{"compound": "tetragonal CdLiCsTe₂", "space_group": "I4̄m2", "method": "LDA", "hole mass (harmonic mean over directions) [m_e]": 0.360}